First-principles data

Crystal, Case, Functional, Lowest Wiberg bond order from Al to the ligand's carbonyl O, Highest Wiberg bond order from Al to the ligand's carbonyl O, Lowest Wiberg index between aluminum and an aqua ligand, Maximum Al–OH₂ Wiberg bond index
aqueous [Al(C5HF6O2)(H2O)4]²⁺, "octahedral, singlet, ligand bound by 2 carbonyl O; ligand, in any protonation state: hexafluoroacetylacetonate", ωB97M-V/SMD//B3LYP-D4 with no outer waters, 0.40, 0.41, 0.36, 0.37